{"compound": "Ca2SiF8", "space_group": "C2/m", "method": "r2SCAN+SOC", "spin-orbit-induced spin splitting in the valence band [meV]": 0.00, "VB spin-splitting coefficient α [eV Å]": 0.00, "conduction-band spin splitting Δ_c [meV]": 0.00, "conduction-band spin-splitting constant α [eV Å]": 0.00}
{"compound": "ordered Cu3Ga0.75Al0.25", "space_group": "P4/mmm", "method": "r2SCAN", "Drude plasma frequency [eV]": 8.19, "rms Fermi velocity ⟨v_F²⟩^(1/2) [×10⁵ m/s]": 10.6, "ρ_0λ product [×10⁻¹⁶ Ω m²]": 8.07, "plasma frequency along the direction where it is lowest [eV]": 8.18, "ω_p,max [eV]": 8.19, "electrical resistivity times electron mean free path (ρ·λ) for transport along the best axis [×10⁻¹⁶ Ω m²]": 8.04}
{"compound": "Sr3In4Ga2", "space_group": "C2/m", "method": "r2SCAN", "reflectivity at 450 nm [%]": 58, "reflectivity at 550 nm [%]": 61, "reflectivity at 633 nm [%]": 58, "reflectivity at 650 nm [%]": 58}
{"compound": "HgSn2Bi2", "space_group": "C2/m", "method": "r2SCAN+rVV10", "mean Bader effective charge Q_B of Hg [e]": -0.29, "mean Bader effective charge Q_B of Sn [e]": 0.16, "mean Bader effective charge Q_B of Bi [e]": -0.01}
{"compound": "Ni3PtO6", "space_group": "P21/c", "method": "r2SCAN+U", "mean Bader effective charge Q_B of Ni [e]": 1.40, "mean Bader effective charge Q_B of Pt [e]": 1.77, "mean Bader effective charge Q_B of O [e]": -0.99}
{"compound": "ordered AgCd0.5Zn1.5GaS4", "space_group": "P1", "method": "r2SCAN", "single-crystal elastic constant C11 [GPa]": 126, "single-crystal elastic constant C12 [GPa]": 45.6, "single-crystal elastic constant C13 [GPa]": 48.5, "single-crystal elastic constant C22 [GPa]": 103, "single-crystal elastic constant C23 [GPa]": 56.4, "single-crystal elastic constant C33 [GPa]": 104}
{"compound": "ScZrTe3", "space_group": "C2/m", "method": "r2SCAN+rVV10", "average Bader volume of Sc [Å³]": 11.8, "average Bader volume of Zr [Å³]": 15.6, "average Bader volume of Te [Å³]": 38.7}
{"compound": "MnPtCr2O8", "space_group": "Cmmm", "method": "r2SCAN+U", "single-crystal elastic constant C11 [GPa]": 552, "single-crystal elastic constant C12 [GPa]": 38.7, "single-crystal elastic constant C13 [GPa]": 152, "single-crystal elastic constant C22 [GPa]": 449, "single-crystal elastic constant C23 [GPa]": 166, "single-crystal elastic constant C33 [GPa]": 486}